DFT results

When a sheet of Sb2AsPO8 is calculated with DFT-r2SCAN, the average nearest-neighbor distance is 1.676 Å, the separation of the outermost nuclei along the surface normal is 3.221 Å, the lattice constant a is 4.847 Å, the unit-cell edge length b is 6.844 Å, the average distance from As to its 4 nearest neighbors is 1.694 Å and the average distance from P to its 4 nearest neighbors is 1.541 Å.
When B2NAs (010) (space group C2/m) (6.6 Å film) is calculated with DFT-PBE, the average nearest-neighbor distance is 1.610 Å, the vertical distance between the film's topmost and bottommost nuclei is 6.079 Å and the shortest interatomic distance is 1.436 Å.
When PbCl2 (110) (space group Fm-3m) (9.8 Å film) is calculated with DFT-PBEsol, the average nearest-neighbor distance is 2.768 Å, the vertical distance between the film's topmost and bottommost nuclei is 7.545 Å and the shortest interatomic distance is 2.748 Å.
We ran DFT-PBE on the (100) surface of BaFe2P2O8 (space group P-1) (8.1 Å film) and found that its average nearest-neighbor distance is 1.713 Å, its vertical distance between the film's topmost and bottommost nuclei is 7.204 Å and its shortest interatomic distance is 1.525 Å.